First-principles data

| compound | system | theory | remark | E(σ_max) for electron-impact ionization [eV] |
|---|---|---|---|---|
| gaseous Si2H4 | name: disilene | binary-encounter-Bethe (BEB) theory on Hartree-Fock orbitals with an ωB97M-V threshold | not checked against measurements | 53 |
| gaseous iPr | name: isopropyl radical | binary-encounter-Bethe (BEB) theory on Hartree-Fock orbitals with an ωB97M-V threshold | not checked against measurements | 74 |
| gaseous ClCN | name: cyanogen chloride | binary-encounter-Bethe (BEB) theory on Hartree-Fock orbitals with an ωB97M-V threshold | not checked against measurements | 81 |
| gaseous SiO2 | name: silicon dioxide | binary-encounter-Bethe (BEB) theory on Hartree-Fock orbitals with an ωB97M-V threshold | not checked against measurements | 90 |
| gaseous mmp | name: 1-methoxy-2-methyl-2-propoxyl radical | binary-encounter-Bethe (BEB) theory on Hartree-Fock orbitals with an ωB97M-V threshold | not checked against measurements | 84 |
| gaseous SiH2F2 | name: difluorosilane | binary-encounter-Bethe (BEB) theory on Hartree-Fock orbitals with an ωB97M-V threshold | not checked against measurements | 98 |
| gaseous CF2=CH | name: 2,2-difluorovinyl radical | binary-encounter-Bethe (BEB) theory on Hartree-Fock orbitals with an ωB97M-V threshold | not checked against measurements | 103 |
| gaseous PhSH | name: benzenethiol | binary-encounter-Bethe (BEB) theory on Hartree-Fock orbitals with an ωB97M-V threshold | not checked against measurements | 71 |
| gaseous GeH | name: germylidyne radical | binary-encounter-Bethe (BEB) theory on Hartree-Fock orbitals with an ωB97M-V threshold | not checked against measurements | 46 |
| gaseous HNO3 | name: nitric acid | binary-encounter-Bethe (BEB) theory on Hartree-Fock orbitals with an ωB97M-V threshold | not checked against measurements | 108 |
| gaseous Si2 | name: disilicon | binary-encounter-Bethe (BEB) theory on Hartree-Fock orbitals with an ωB97M-V threshold | not checked against measurements | 44 |
| gaseous MeN=CH2 | name: N-methylmethanimine | binary-encounter-Bethe (BEB) theory on Hartree-Fock orbitals with an ωB97M-V threshold | not checked against measurements | 78 |
| gaseous SF4Cl | name: chlorotetrafluorosulfur | binary-encounter-Bethe (BEB) theory on Hartree-Fock orbitals with an ωB97M-V threshold | not checked against measurements | 106 |
| gaseous cyclopentanone | - | binary-encounter-Bethe (BEB) theory on Hartree-Fock orbitals with an ωB97M-V threshold | not checked against measurements | 82 |
| gaseous Si2H5Cl | name: chlorodisilane | binary-encounter-Bethe (BEB) theory on Hartree-Fock orbitals with an ωB97M-V threshold | not checked against measurements | 64 |
| gaseous C2Cl4 | name: tetrachloroethylene | binary-encounter-Bethe (BEB) theory on Hartree-Fock orbitals with an ωB97M-V threshold | not checked against measurements | 74 |